Crystal  Symmetry  Functional  Remark  Formation energy [eV/atom]  expt.
MnNi$_6$Ta  P4/mmm, tetragonal  DFT-PBEsol  -  -0.24  -
Fe$_{11}$Si  Cmmm, orthorhombic  DFT (r2SCAN)  doubtful  -0.09  -
ordered Cd$_{0.25}$Zn$_{0.75}$S$_{0.75}$Se$_{0.25}$  Cm, monoclinic  hybrid DFT (HSE06)  -  -0.89  -
MgAs2  Cmce  SOGGA  doubtful: it includes the strain energy of another functional's geometry  -0.25  -
PtSi$_2$Zr$_2$  P4/mbm, tetragonal  DFT-PBEsol  -  -1.10  -
Zr3Au2Zn4  C2/m  hybrid DFT (HSE06)  doubtful: it includes the strain energy of another functional's geometry  -0.41  -
wurtzite-stannite Ag$_2$GeS$_4$Zn  -  vdW-DF2  doubtful: it includes the strain energy of another functional's geometry  -0.42  Ag2GeS4Zn (phase not stated): formation enthalpy -449.2 kJ/mol (298 K)
Cs2PdH2  Pnnm  DFT (LDA)  doubtful: it includes the strain energy of another functional's geometry  -0.30  -